Computed values

Task: estimate the HSE06 result for an C atom in an interstitial position near the boundary between nitrided SiO2 and 4H-SiC polar faces (0.6 Å into the amorphous SiO2 from interface 2, the C face, (000-1), of 4H-SiC against nitrided SiO2, bonded to 2 C at charge +2, bonded to 1 C + 3 Si at charge -2) (remark: one site in one model; one charge is only metastable; includes a wider rearrangement of the stack; its depth differs with its charge; this method missed its lab check).
Answer: trap energy E_T − E_V for the -1/-2 transition, with E_V of 4H-SiC 4.45 eV, energy of the 4H-SiC CBM above the -1/-2 transition level -1.31 eV, E_t − E_v (-1/-2), a-SiO2 6.73 eV and E_c − E(-1/-2), amorphous SiO2 0.75 eV